Computed values

crystal & space group & case & theory & remark & formation enthalpy [eV/atom] \\
\hline
Cr₂C (dichromium carbide) & I4/mcm, no. 140 & - & MACE-MPA-0 (machine-learned potential) & - & -0.02 \\
PbSrSc₄O₈ & P3̄1m, no. 162 & - & r²SCAN & - & -3.11 \\
ZrPt₅Co₂ & I4/mmm, no. 139 & FM ordering & GGA-PBEsol & - & -0.50 \\
Y2ScInN4 & Pmmm & - & vdW-DF-C09 & doubtful: it includes the strain energy of another functional's geometry & -1.72 \\
PbAsSe & Pnna, no. 52 & - & rev-vdW-DF2 & - & -0.01 \\
KTlIn₂Cl₄ & P2/m, no. 10 & - & PET-OMat-S (machine-learned potential) & - & -1.30 \\
FeAlGe & I4mm, no. 107 & - & RPA@PBEsol & doubtful: it includes the strain energy of another functional's geometry & -0.13 \\
Zr₂CoPd₃Ge₃ & Amm2, no. 38 & - & r²SCAN & doubtful: it includes the strain energy of another functional's geometry & -0.58 \\
VMoB₂ & Cm, no. 8 & - & GGA-PBEsol & - & -0.73 \\
PdTi₂Te₄ & C2/m, no. 12 & - & r²SCAN & - & -0.73 \\
InYS₂ & Cmme, no. 67 & - & r²SCAN & doubtful: it includes the strain energy of another functional's geometry & -1.41 \\
ordered PbPtS₀.₅Se₁.₅ & P4mm, no. 99 & - & PET-OMAD-S (machine-learned potential) & - & -0.26 \\
BaBe₂MgB₂O₆F₂ & P3̄, no. 147 & - & RPA@r2SCAN & - & -3.21 \\
Pt₂NiAl₃ & Ibam, no. 72 & - & GGA-PBEsol & - & -0.62 \\
LaPd₄Al₃ & C2/m, no. 12 & - & r²SCAN & - & -0.91 \\
C₄S₆ & P2₁/c, no. 14 & - & rVV10 & - & 0.17 \\